First-principles data

Within PBEsol at r2SCAN's lattice, the (Ti_Hf + Hᵢ) complex in HfO₂ [Pca2₁] (charge state -2, C1 symmetry) is found to have an average H–Hf bond length over 2 bonds to the defect H of 1.966 Å.